DFT results

Calculations on an added Ru atom in a-Si:H (H content 10 at.%) (total charge +1, sample mean over the set of cells) with r²SCAN+rVV10 on r²SCAN geometries (remark: not checked against measurements; a learned potential made the glass; a saddle is unconfirmed; a lower path may be missing; charge or spin leaves the guest in some cells) yield an overall barrier to travel 10 Å from the most stable position of 2.18 eV.
With r²SCAN+rVV10 on r²SCAN geometries, we obtain for an extra ruthenium atom in porous organosilicate glass (SiCOH) with a 2:3 methyl-to-Si ratio (total charge +1, sample mean over the set of cells) (remark: not checked against measurements; the glass is a bond-switching model; a saddle is unconfirmed) an overall barrier to travel 10 Å from the most stable position of 0.95 eV.
Calculations on an additional magnesium atom in an amorphous Si-rich SiN:H matrix with 13 atomic percent hydrogen (total charge 0, sample mean over the set of cells) with r²SCAN+rVV10 on r²SCAN geometries (remark: not checked against measurements; the glass is a bond-switching model; a lower path may be missing) yield an overall barrier to travel 10 Å from the most stable position of 2.90 eV.
With PBEsol on r²SCAN geometries, we obtain for amorphous BN (sp²-bonded) containing one interstitial Ga atom (total charge +1, sample mean over the set of cells) (remark: not checked against measurements; the glass is a bond-switching model; may be too low, as a lower state was found) an overall barrier to travel 10 Å from the most stable position of 2.56 eV.
With r²SCAN+rVV10 on r²SCAN geometries, we obtain for interstitially incorporated K in amorphous Na2Si2O5 (total charge +1, sample mean over the set of cells) (remark: not checked against measurements; a learned potential made the glass) an overall barrier to travel 10 Å from the most stable position of 1.07 eV.
Calculations on interstitially incorporated Al in amorphous Y2Si2O7 (total charge +1, sample mean over the set of cells) with PBEsol on r²SCAN geometries (remark: not checked against measurements; a learned potential made the glass; a lower path may be missing; charge or spin leaves the guest in some cells; an electronic state is unsure) yield an overall barrier to travel 10 Å from the most stable position of 3.97 eV.
With DD-PBE0 on r²SCAN geometries, we obtain for an extra Co atom in amorphous TiO2 (charge +3, mean over cells) (remark: not checked against measurements; a learned potential made the glass; an electronic state is unsure) an overall barrier to travel 10 Å from the most stable position of 2.14 eV.
Calculations on one Li interstitial in carbon-doped oxide (SiCOH) with one in four bridges being CH2 (total charge +1, sample mean over the set of cells) with DD-PBE0 on r²SCAN geometries (remark: not checked against measurements; the glass is a bond-switching model) yield an overall barrier to travel 10 Å from the most stable position of 0.72 eV.
With HSE06 on r²SCAN geometries, we obtain for an extra Rh atom in fluorosilicate glass (SiOF) with 7% F (charge 0, mean over cells) (remark: not checked against measurements; the glass is a bond-switching model) an overall barrier to travel 10 Å from the most stable position of 0.75 eV.
With PBEsol on r²SCAN geometries, we obtain for interstitially incorporated Na in amorphous Ga2O3 (total charge +1, sample mean over the set of cells) (remark: not checked against measurements; a learned potential made the glass) an overall barrier to travel 10 Å from the most stable position of 2.41 eV.
With DD-PBE0 on r²SCAN geometries, we obtain for interstitially incorporated Al in amorphous Si4O5N2 (total charge +1, sample mean over the set of cells) (remark: not checked against measurements; a learned potential made the glass; a lower path may be missing) an overall barrier to travel 10 Å from the most stable position of 3.56 eV.
With HSE06 on r²SCAN geometries, we obtain for an extra Zn atom in hydrogenated amorphous silicon carbide (SiC:H) with 42% H (total charge 0, sample mean over the set of cells) (remark: not checked against measurements; the glass is a bond-switching model) an overall barrier to travel 10 Å from the most stable position of 2.25 eV.
Calculations on interstitially incorporated Y in amorphous InGaZnO4 (total charge +3, sample mean over the set of cells) with HSE06 on r²SCAN geometries (remark: not checked against measurements; a learned potential made the glass) yield an overall barrier to travel 10 Å from the most stable position of 3.48 eV.
With DFT-r2SCAN, we obtain for an additional potassium atom in an amorphous Si-rich SiN:H matrix with 13 atomic percent hydrogen (total charge +1, sample mean over the set of cells) (remark: not checked against measurements; the glass is a bond-switching model; a lower path may be missing) an overall barrier to travel 10 Å from the most stable position of 5.93 eV.
Calculations on an extra Cu atom in amorphous Al3O3N (charge +1, mean over cells) with DD-PBE0 on r²SCAN geometries (remark: not checked against measurements; a learned potential made the glass) yield an overall barrier to travel 10 Å from the most stable position of 2.39 eV.
With HSE06 on r²SCAN geometries, we obtain for an extra Al atom in borophosphosilicate glass at a 3:2:14 ratio of B to P to Si (total charge +1, sample mean over the set of cells) (remark: not checked against measurements; the glass is a bond-switching model) an overall barrier to travel 10 Å from the most stable position of 4.92 eV.
With DD-PBE0 on r²SCAN geometries, we obtain for interstitially incorporated Cu in amorphous GeO2 (total charge 0, sample mean over the set of cells) (remark: not checked against measurements; a learned potential made the glass) an overall barrier to travel 10 Å from the most stable position of 2.31 eV.
Calculations on interstitially incorporated K in amorphous ZrSiO4 (total charge +1, sample mean over the set of cells) with PBEsol on r²SCAN geometries (remark: not checked against measurements; a learned potential made the glass) yield an overall barrier to travel 10 Å from the most stable position of 2.74 eV.
Calculations on a single Li impurity in OSG (SiCOH) with a CH3/Si ratio of 1 (total charge +1, sample mean over the set of cells) with r²SCAN+rVV10 on r²SCAN geometries (remark: not checked against measurements; the glass is a bond-switching model) yield an overall barrier to travel 10 Å from the most stable position of 0.92 eV.
Calculations on amorphous SiO2 with one OH group to six Si, containing one interstitial Al atom (total charge +1, sample mean over the set of cells) with DD-PBE0 on r²SCAN geometries (remark: not checked against measurements; the glass is a bond-switching model; a lower path may be missing) yield an overall barrier to travel 10 Å from the most stable position of 4.44 eV.
Calculations on interstitially incorporated Na in amorphous Si2N2O (total charge +1, sample mean over the set of cells) with DFT-r2SCAN (remark: not checked against measurements; a learned potential made the glass; the guest binds to a flaw of the glass in some cells) yield an overall barrier to travel 10 Å from the most stable position of 2.44 eV.
Calculations on an interstitial Cu atom in low-density a-SiO2 (total charge 0, sample mean over the set of cells) with DFT-r2SCAN (remark: not checked against measurements; the glass is a bond-switching model) yield an overall barrier to travel 10 Å from the most stable position of 0.50 eV.
With DFT-r2SCAN, we obtain for an extra Mo atom in amorphous HfSiO4 (charge +2, mean over cells) (remark: not checked against measurements; a learned potential made the glass) an overall barrier to travel 10 Å from the most stable position of 2.49 eV.
Calculations on an extra Cu atom in amorphous ZrSiO4 (charge +1, mean over cells) with r²SCAN+rVV10 on r²SCAN geometries (remark: not checked against measurements; a learned potential made the glass) yield an overall barrier to travel 10 Å from the most stable position of 1.33 eV.